Simulation summary

KTaMoO6 (potassium tantalum molybdenum oxide) (space group P3, trigonal); DFT (r2SCAN); K0: 52 GPa
Sr3Mg3Mn2Pt4O18 (space group C2/m), temperature: 300; DFT (r2SCAN) (remark: without scattering by spins); highest principal lattice thermal conductivity (LTC) at 300 K from an r2SCAN phonon BTE calculation: 12.22 W/mK; direction-averaged phonon thermal conductivity of the isotopically pure crystal at 300 K from the Boltzmann transport equation with r2SCAN: 9.06 W/mK; a-axis lattice thermal conductivity at 300 K (r2SCAN, phonon BTE): 12.22 W/mK; phonon thermal conductivity along b at 300 K from r²SCAN Boltzmann transport calculations: 11.93 W/mK; phonon thermal conductivity along the c axis at 300 K from r2SCAN Boltzmann transport calculations: 2.59 W/mK
BiCuSe2 (bismuth copper selenide) (space group Fd-3m, cubic); r2SCAN+rVV10; magnetic moment per atom: 0.00 μB per atom
InSb3O6 (space group P21/c); r2SCAN+rVV10; mass per unit volume: 6.07 g/cm^3; energy of cohesion: 4.31 eV atom⁻¹
HfNb3C4 (hafnium niobium carbide) (space group P-3m1, trigonal); DFT (r2SCAN); rms electron velocity at the Fermi level: 3.51 10⁵ m/s; ωp (E ∥ a): 3.47 eV; plasma frequency along the b axis: 3.47 eV; ωp (E ∥ c): 3.69 eV
anatase-type ZrO2 (space group I41/amd); DFT (r2SCAN); magnetic moment per atom: 0.00 μB per atom
Mg4VO5 (magnesium vanadium oxide) (space group P-3m1, trigonal); r2SCAN+U; G: 126 GPa; tensile modulus: 303 GPa
Sr2CdP2 (strontium cadmium phosphide) (space group Cmc2_1, orthorhombic), carriers: both; hybrid DFT (HSE06); valence-band Nv*K* at the HSE06 level: 1.3; assured Nv*K* for holes (HSE06): 1.3; smallest HSE06 direct gap between the top two valence bands near the band edge: 0.09 eV; heavier-carrier mean m* from HSE06: 0.56 m0
W-Ir-Ga compound WIrGa (space group F-43m, cubic); hybrid DFT (HSE06); computed VBM–CBM gap: 0.16 eV
orthorhombic SrSnO3 (space group Pnma); GLLB-SC; computed ΔEg (smallest vertical gap minus band gap, GLLB-SC): 0.04 eV
TiNbO4 (titanium niobium oxide) (space group P-1, triclinic); r2SCAN+U; mass per unit volume: 5.02 g/cm^3
WO3 (tungsten oxide) (space group P6_3, hexagonal), temperature: 300; r2SCAN+U; largest principal value of the r2SCAN+U BTE lattice thermal conductivity tensor at 300 K: 8.14 W/mK; average lattice thermal conductivity of the isotopically pure crystal at 300 K (BTE, r2SCAN+U): 6.30 W/mK; r2SCAN+U BTE 4ph share of heat-carrying phonon scattering at T = 300 K: 6.3 %; r2SCAN+U BTE phonon MFP at 50% thermal conductivity accumulation at 300 K: 16.1 nm; lattice thermal conductivity along the a axis at 300 K from the Boltzmann transport equation with r2SCAN+U: 5.30 W/mK; b-axis κL at 300 K from the phonon BTE with r2SCAN+U: 5.30 W/mK
Nb4BAs3 (space group P63/mmc), spin-orbit: if heavy; r2SCAN with the coupling to phonons; Sommerfeld coefficient γ (r2SCAN, SOC-corrected where applicable): 5.14 mJ/(mol K²)
TlYTe4 (thallium yttrium telluride) (space group I4/mcm, tetragonal); r2SCAN+rVV10; magnetic moment per atom: 0.00 μB per atom
CaPdO3 (space group Cmcm), temperature: 300; DFT (r2SCAN); phonon thermal conductivity along the c axis at 300 K from r2SCAN Boltzmann transport calculations: 20.76 W/mK
KTlGa2Te4 (potassium thallium gallium telluride) (space group I422, tetragonal), temperature: 300; Boltzmann equation in PET-MAD, on a structure that the potential relaxed and DFT didn't; avg. phonon linewidth/frequency (300 K, BTE, ML potential): 10.36 %